DFT results

compound & system & functional & remark & ΔE_rxn (vs. free molecule + empty glass, by-product removed to the gas phase, negative = favourable) [eV] \\
\hline
carbon-doped oxide (SiCOH) with two CH3 for every three Si (amorphous Si₂₇C₁₈O₄₅H₅₄ model) & reaction Si-CH3 + H2 → Si-H + CH4 of one molecule with one Si-CH3 bond, lowest found in a search over such bonds & PBE0-D3(BJ) on r2SCAN+rVV10 geometries & the same calculation in r2SCAN+rVV10 missed its lab check on reaction energies; the glass is a bond-switching model & -0.20 \\